Calculated properties

With PET-OMat-S (machine-learned potential), we obtain for a neutral vanadium-on-Zn antisite defect in Hf2VZn (P4/mmm) (32-atom cell, μ_i = μ_i(pure element)) an energy of formation of 1.12 eV.
Calculations on a neutral H interstitial defect in CuGa4AlO8 (F-43m) (28-atom cell, μ_i = μ_i(pure element)) with r²SCAN+rVV10 (remark: doubtful: a missing or small moment may come from starting with too little spin, or none) yield an energy of formation of 1.54 eV.
Calculations on a neutral Se vacancy (next to 2 Hf and 1 Ti) in Hf3TiSe6Te2 (P2/m) (24-atom cell, from the pure elements) with PET-OMat-S (machine-learned potential) (remark: doubtful: it includes the strain energy of another functional's geometry) yield an energy of formation of 2.95 eV.
Calculations on a neutral Ca-on-Mg antisite defect (site 1 of 2) in Ca5Mg4Y (P4/mmm) (40-atom cell, μ_i = μ_i(pure element)) with SevenNet-l3i5 (machine-learned potential) yield an energy of formation of 0.42 eV.
Calculations on a neutral Pd-on-Mn antisite defect in MnPd5Bi (P4/mmm) (28-atom cell, μ_i = μ_i(pure element)) with GGA-PBEsol yield an energy of formation of 0.85 eV.
Calculations on a neutral Fe monovacancy (13-fold site) in Fe6BGe2 (P-62m) (27-atom cell, μ_i = μ_i(pure element)) with GGA-PBEsol yield an energy of formation of 0.95 eV.
With r²SCAN+D3(BJ), we obtain for a neutral O interstitial in GeC (P2/m) (32-atom cell, Ge-rich) an energy of formation of -2.28 eV.
Calculations on a neutral Se monovacancy (site 2 of 2) in MgCd4Se2Te3 (Cm) (30-atom cell, μ_i = μ_i(pure element)) with r²SCAN+rVV10 (remark: doubtful: it includes the strain energy of another functional's geometry) yield an energy of formation of 3.31 eV.
Calculations on a neutral Ga-on-As antisite (site 4 of 4) in Ga3AlAs4 (P21) (64-atom cell, from the pure elements) with GGA-PBEsol yield an energy of formation of 1.12 eV.
With mBEEF, we obtain for a neutral Fe-on-Zr antisite defect in Zr2Fe3Ni (R-3m) (24-atom cell, μ_i = μ_i(pure element)) (remark: not the ground state; doubtful: it includes the strain energy of another functional's geometry) an energy of formation of 0.24 eV.
With PET-MAD-S 1.6 (machine-learned potential), we obtain for a neutral Sn-on-Si antisite defect (site 3 of 3) in SnGePbSi5 (Cm) (32-atom cell, μ_i = μ_i(pure element)) an energy of formation of 0.07 eV.
With HSE, we obtain for a neutral K interstitial in Rb4KF5 (Immm) (30-atom cell, from the pure elements) (remark: doubtful: it includes the strain energy of another functional's geometry) an energy of formation of 3.63 eV.
With PET-MAD-S 1.6 (machine-learned potential), we obtain for a neutral Au vacancy in Sc4AuSeS2 (P2/m) (32-atom cell, from the pure elements) an energy of formation of 1.56 eV.
With GGA-PBEsol, we obtain for a neutral Mn monovacancy in MnFePt2Ni4 (Pmm2) (32-atom cell, μ_i = μ_i(pure element)) an energy of formation of 1.83 eV.
With r²SCAN+D3(BJ), we obtain for a neutral O monovacancy (4-fold site) in CdVO3 (Pnma) (40-atom cell, μ_i = μ_i(pure element)) (remark: doubtful: it includes the strain energy of another functional's geometry) an energy of formation of 4.21 eV.
With SevenNet-l3i5 (machine-learned potential), we obtain for a neutral Br monovacancy (6-fold site) in Rb2GeClBr3 (Immm) (35-atom cell, μ_i = μ_i(pure element)) an energy of formation of 1.81 eV.
With HSE, we obtain for a neutral Al vacancy (site 1 of 3) in CaAl3Ge (P1) (25-atom cell, from the pure elements) (remark: doubtful: it includes the strain energy of another functional's geometry) an energy of formation of -0.05 eV.
With r²SCAN+SOC, we obtain for a neutral Zr vacancy (site 1 of 2) in Zr8ZnN4 (P-1) (26-atom cell, from the pure elements) (remark: doubtful: it includes the strain energy of another functional's geometry) an energy of formation of 3.29 eV.
Calculations on a neutral O monovacancy (next to 2 Al) in Ca2AlO4 (I4/mmm) (35-atom cell, μ_i = μ_i(pure element)) with MACE-MPA-0 (machine-learned potential) yield an energy of formation of -0.28 eV.
Calculations on a neutral S monovacancy (site 3 of 4) in Hg3Zn4S7 (I-4m2) (28-atom cell, μ_i = μ_i(pure element)) with r²SCAN yield an energy of formation of 1.97 eV.
With r²SCAN, we obtain for a neutral Ge monovacancy (site 2 of 3) in scandium digermanide (C2/c) (48-atom simulation cell, Ge-rich chemical potentials) an energy of formation of 1.25 eV.
Calculations on a neutral Nb monovacancy in HfNbO4 (P-42_1m) (24-atom cell, μ_i = μ_i(pure element)) with GGA-PBEsol (remark: doubtful: a missing or small moment may come from starting with too little spin, or none) yield an energy of formation of 4.28 eV.
Calculations on a neutral Sn monovacancy (7-fold site) in Rh3Sn7 (Im-3m) (40-atom simulation cell, Sn-rich chemical potentials) with GGA-PBEsol (remark: doubtful) yield an energy of formation of 0.68 eV.
With HSE, we obtain for a neutral O monovacancy in KLuO2 (R-3m) (28-atom cell, μ_i = μ_i(pure element)) (remark: doubtful: it includes the strain energy of another functional's geometry) an energy of formation of 6.80 eV.